NbPt2 (Immm)
functional: r²SCAN
energy below which phonons contribute half of the electrical resistivity at 77 K: 14 meV

C15 LaRh2
functional: r²SCAN
energy below which phonons contribute half of the electrical resistivity at 77 K: 11 meV